First-principles data

Crystal	Symmetry	Functional	Result
Al6Ga3ZrHf2	Fmmm	DFT-HSE06	DOS within ~0.4 eV of EF 0.247 states/eV per atom
CdPb4Te2Se3	Cm	BEEF-vdW	computed band gap Eg 0.63 eV